DFT results

Compound  Case  Theory  Remark  A_iso(⁶⁹Ga) [MHz]  Ga-69 dipolar hyperfine constant A_dip (A∥ = A_iso + 2A_dip) [MHz]
wurtzite gallium nitride  Ga-site Sc complexed with Ga-site Ca, charge +1, spin 1, about Cs symmetry, nucleus: Ga with 4 N at 1.93 to 1.95 Å, 4.66 Å from the atom with the most spin, mean of 2 alike  r2SCAN on HSE06 geometries  the isotropic part lacks core polarization; in a test radical the isotropic part was over 25% off the all-electron value  -9.00  1.38